First-principles data

compound & space group & system & functional & result \\
\hline
Nb$_2$W$_3$Mo$_4$ & P$\bar{3}$m1 & (11$\bar{2}$0) facet, 6.7 Å film & r²SCAN & mean distance to the nearest neighbour 2.679 Å; distance between the film's outermost nuclei 4.553 Å; shortest distance between two atoms 2.627 Å \\
Cu$_2$InSe$_2$S & Cc & neutral S-on-Se antisite defect (next to 2 Cu and 2 In), 36-atom cell & BEEF-vdW & density of states within about 0.4 eV of the Fermi level 0.498 states/eV per atom \\